First-principles data

r2SCAN+D3(BJ)-ATM run on monoclinic InO4V (C2/m), Hf_In defect (site 2 of 2), 1 out of 4 finished: substitution energy = -4.63 eV
MS-B86bl run on CdHgSeTe (P3m1), Cl substituting for Se (site 1 of 3), 1 in 9 (remark: doubtful: it includes the strain energy of another functional's geometry) finished: substitution energy = -0.08 eV
rev-vdW-DF2 run on Ag3PS4 (Pmn2_1), Sn_Ag defect (site 1 of 2), 1 out of 12 (remark: doubtful: it includes the strain energy of another functional's geometry) finished: substitution energy = 0.37 eV
HSE06+D3(BJ) run on Se6SnTaTi (P3m1), P_Se defect (site 6 of 6), 1 out of 24 (remark: doubtful) finished: substitution energy = 0.97 eV